{"formula": "trigonal Hf3SnSe7Te", "sg": "P3m1", "case": "(0001) biaxial strain, ε∥ = +2.4%, ε⊥ = 0", "xc": "DFT-LDA", "computed band gap [eV]": 0.00}
{"formula": "monoclinic TiVN2", "sg": "C2/m", "case": "-0.75% strain applied along the [001] axis", "xc": "DFT (PBEsol)", "computed band gap [eV]": 0.00}
{"formula": "LaFeSi", "sg": "P4/nmm", "case": "+3% biaxial strain in the (100) plane", "xc": "r2SCAN+SOC", "computed band gap [eV]": 0.00}
{"formula": "MgNi2Ga", "sg": "P42/mmc", "xc": "HSE06 hybrid DFT", "computed band gap [eV]": 0.00}